Calculated properties

crystal  symmetry  case  theory  remark  result
amorphous Si3N4 with 4.3 NH2 and 4.3 NH per nm²  -  MoO2Cl2 adsorbed on a full inhibitor layer of phenol (bound by phenol → C6H5O* + H*; 1.7 per nm²), 1.16 nm² cell  transition-state theory on optB88-vdW//r²SCAN+rVV10  not checked against measurements; one patch of a glass that a learned potential made; the slab has a lower form; with estimated vibrations  Arrhenius desorption activation energy of the intact molecule at 400 °C 1.41 eV; 250 °C rate constant for desorption as the intact molecule, as log10(k/s⁻¹) 3.9; 400 °C rate constant for desorption as the intact molecule, as log10(k/s⁻¹) 6.9; 550 °C rate constant for desorption as the intact molecule, as log10(k/s⁻¹) 8.8
SiClI adsorbed on Ni/Si-terminated NiSi(111)  -  -  r²SCAN+rVV10//rev-vdW-DF2  the same calculation in rev-vdW-DF2 missed its lab check; the surface itself rearranges; a bond is so stretched that an adsorbate may be little more than its pieces; some starts fell apart, so it may be short-lived  formation energy relative to HCl(g), SiH₄(g), HI(g) and H₂(g) -3.08 eV
isolated system of one neutral niobium atom and one neutral iridium atom  -  collision treated classically, repulsive wall only, lowest state found, as a function of relative translational energy  scalar-relativistic ωB97M-V  not checked against measurements  transport cross section at 100 eV 4.78 Å²; transport cross section at 300 eV 3.27 Å²; transport cross section at 1000 eV 1.95 Å²; transport cross section at 3000 eV 1.09 Å²
bixbyite In2O3  Ia-3  Si on In's site next to a vacancy of In, charge -2, on the In site with 6 O at 2.18 Å and the In site with 6 O at 2.13 to 2.23 Å, atom: O with 1 Si at 1.63 Å and 2 In at 2.13 to 2.41 Å, 1.6 Å from the defect  PBEsol ΔSCF on r²SCAN geometries  such values missed their lab check  change in oxygen 1s binding energy from its perfect-crystal value -0.30 eV